Simulation summary

WMoTe4, sheet; LDA; ionisation energy 5.12 eV
Cs2Li3At5 (C2/m), (010) slab, slab thickness = 4.8 Å; PBEsol; ionisation energy 5.88 eV
zinc molybdate (ZnMoO4) (P2_1/c), (010) slab, slab thickness = 10.2 Å; r²SCAN; ionisation energy 7.94 eV
magnesium acetylide (MgC2) (P4_2/mnm), (100) slab, slab thickness = 11.8 Å; r2SCAN+rVV10; ionisation energy 6.47 eV
Na2CN2 (C2/m), (010) surface, 19.8 Å film; LDA; ionisation energy 4.58 eV
CsAgCl2 (Cmcm), (001) slab, slab thickness = 11.1 Å; HSE06; ionisation energy 6.44 eV
Na4SnSe4 (P-42_1c), (001) slab, slab thickness = 10.9 Å; HSE06; ionisation energy 6.30 eV
InGaSb2 (Pmc2_1), (110) slab, slab thickness = 11.6 Å; MS2; ionisation energy 4.61 eV
AgBSe2, neutral Ag on the Se site (3-fold site) in a sheet, simulation box of 32 atoms; LDA (remark: doubtful); ionisation energy 4.41 eV
niobium oxide arsenate (NbAsO5) (P4/n), (100) slab, slab thickness = 6.6 Å; HSE12+SOC; ionisation energy 9.65 eV
Mg2Al2Se3Te2 (P-3m1), sheet, 1 layer; r2SCAN+D3(BJ); ionisation energy 5.35 eV
In2TeS, Se at the S position in a sheet, 1 in every 9 substituted; PBEsol (remark: doubtful); ionisation energy 5.63 eV